Computed values

| Compound | Symmetry | Case | Theory | Remark | Result |
|---|---|---|---|---|---|
| Lu2SnTe | I-42d | - | LDA (VWN) | - | theoretical smallest direct gap 0.321 eV |
| Pb4STe3 | #166 | -3% equibiaxial strain in (0001) | DFT-r2SCAN | - | strain along the (0001) plane normal 3.174 % |
| Li2TlGaSe4 | I-42m | +1.5% shear strain between [001] and [110] | DFT-r2SCAN | - | theoretical smallest direct gap 1.022 eV |
| FeMn3Co4 | #229 | - | MEAM (force field) | - | wavenumber of the lowest-lying optical phonon at the Brillouin zone centre (negative if imaginary) -33.34 1/cm |
| Ag4SeF2 | P2/m | - | DFT-PBEsol | - | theoretical band-gap energy 0.00 eV |
| Ni5Li | #189 | - | LAK | - | magnetization M 0.58 μB per atom |
| Al4BaSe7 | #15 | - | DFT-r2SCAN | - | theoretical smallest direct gap 2.318 eV |
| Ni8Cd | I4/mmm | - | DFT (LDA) | - | density of electronic states g(E) within roughly 0.2 eV on either side of the Fermi level 1.841 states/eV per atom; spin polarization around the Fermi energy -72.04 %; maximum site-projected spin moment 0.488 μB |
| LiCN (lithium cyanide) | #62 | applied [001]–[010] shear of +2.4% | DFT-r2SCAN | doubtful | hole effective mass mh* harmonically averaged over directions 6.727 m0 |
| SrKAs | #129 | - | DFT-HSE06 | - | density 2.911 g/cm^3; mean nearest-neighbour (NN) spacing 3.156 angstrom; a 5.441 angstrom; c-axis length 7.771 angstrom; average nearest-neighbor distance at the 5-coordinate As site 3.138 angstrom |
| CO2 (carbon dioxide) | #136 | at p = 4 GPa | PBEsol+D3(BJ) | - | wavenumber of the lowest-lying optical phonon at the Brillouin zone centre (negative if imaginary) 143.5 1/cm |
| Ag8Nb | #139 | - | DFT-r2SCAN | - | density of electronic states g(E) within roughly 0.2 eV on either side of the Fermi level 0.720 states/eV per atom; isotropic shear modulus μ (Hill approximation) 25.28 GPa; Young's modulus E in the Hill approximation 70.46 GPa; C11 137.3 GPa; C12 80.85 GPa; C13 110.2 GPa |
| Zn3Cd2MgTe6 | #156 | - | DFT-PBEsol | - | mean atomic volume 30.9 Å³/atom |
| tetragonal dimolybdenum boride | - | +1% equibiaxial strain in (001) | DFT-PBEsol | - | density of electronic states g(E) within roughly 0.2 eV on either side of the Fermi level 0.726 states/eV per atom; total energy per atom referenced to zero strain 3.832 meV per atom; ⟨σ∥⟩ (tension positive) 4.996 GPa |
| SnPd3 | #194 | - | TM | - | density of electronic states g(E) within roughly 0.2 eV on either side of the Fermi level 0.348 states/eV per atom |
| BiY2C2 | #139 | - | DFT-PBEsol | - | mean atomic volume 19.9 Å³/atom |
| CuGeF4 | C2/c | - | DFT-HSE06 | - | theoretical band-gap energy 3.29 eV |
| AlIn3N2As2 | #25 | - | DFT-PBEsol | - | density of electronic states g(E) within roughly 0.2 eV on either side of the Fermi level 0.209 states/eV per atom |
| InZnAgTe3 | #8 | - | DFT-r2SCAN | doubtful | hole effective mass mh* harmonically averaged over directions 0.185 m0 |
| monoclinic WO3 | P21/c | +3% shear strain between [010] and [001] | HISS | - | hole effective mass mh* harmonically averaged over directions 1.502 m0 |
| CdCs2GeTe4 | #121 | - | SCAN | doubtful: it includes the strain energy of another functional's geometry | E_f -0.70 eV atom⁻¹ |
| beta-germanium nitride | #176 | +3% equibiaxial strain in (11-20) | DD-r2SCANH | - | theoretical smallest direct gap 3.898 eV |
| MoTa2W6Nb3 | #71 | - | PET-MAD-S 1.6 (machine-learned potential) | - | mean atomic volume 16.7 Å³/atom |
| Cd2SnS3 | C2/m | C2/m order | DFT-PBEsol | - | incompressibility 74 GPa |